First-principles data

| Compound | Space group | Case | Functional | Result |
|---|---|---|---|---|
| LiAu7Al2 | I4/mmm | - | r²SCAN | volume 17.6 Å³ per atom |
| zirconium niobium carbide (ZrNbC₂) | R3̄m | - | the RPA on the volume (on r2SCAN's orbitals) | volume by the RPA 11.95 Å³ per atom |
| calcium aluminum silicide (Ca₂Al₃Si) | R3̄m | - | r²SCAN | volume 20.2 Å³ per atom |
| intermetallic Y₃Ru | Pnma | (031) surface plane | r²SCAN | surface energy 1.05 J/m² |